Calculated properties

Within DFT-LDA, Cu3NbSe2S2 in No. 35 (+1% (001) biaxial strain, out-of-plane dimension fixed) is found to have a computed smallest direct gap of 1.859 eV.
Within GGA-PBEsol, Ca2PbSnO6 in No. 25 (remark: doubtful) is found to have a hole mass (harmonic mean over directions) of 1.676 m_e.
Y3Sc2InN6 in No. 156 was studied in PET-MAD-S 1.6 (machine-learned potential) (remark: without LO-TO splitting), where its highest zone-center phonon equals 605 cm-1.
Within r²SCAN, a sheet of NbOS is found to have a density of states within about 0.2 eV of the Fermi level of 1.191 states/eV per atom.
D022 TiAl3 was studied in r²SCAN, where its lowest optical phonon at the zone centre (negative if imaginary) equals 205.8 cm⁻¹.
Within PBE+D3(BJ), GaB5N4As2 in No. 38 is found to have a density of 3.645 g/cm³, a mean distance to the nearest neighbour of 1.576 Å, a lattice constant a of 6.746 Å, a lattice constant b of 2.870 Å, a lattice constant c of 15.52 Å and a mean distance from the As site to its 3 nearest neighbours of 1.908 Å.
MgCd3S4 in No. 38 was studied in DFT-LDA, where its computed smallest direct gap equals 1.197 eV.
Within GGA-PBEsol, high quartz (SiO2) (uniaxial strain ∥ [1-100]: -4.5%) (remark: doubtful) is found to have a hole mass (harmonic mean over directions) of 2.323 m_e.
Within GLLB-SC, CdZnTe2 in R3m is found to have a hole mass (harmonic mean over directions) of 0.192 m_e.
NbO2 in No. 225 was studied in DFT-LDA, where its formation energy equals -2.79 eV/atom. Experiment gives NbO2 (I41/a) a formation enthalpy of -795.91 kJ/mol (298 K).
Within MS2, MgCu3O4 in No. 215 (under 16 GPa) is found to have a density of states within about 0.2 eV of the Fermi level of 0.509 states/eV per atom, a spin polarisation near the Fermi level of -83.68 % and a largest spin moment on one atom of 0.648 μB.
A sheet of Sn2SSe3 was studied in r²SCAN, where its hole mass (harmonic mean over directions) equals 0.369 m_e.